* Cd2 Hg1 Mg1 Se1 Te3 [Cm, no. 8]: evGW@r2SCAN computed min. direct gap 1.454 eV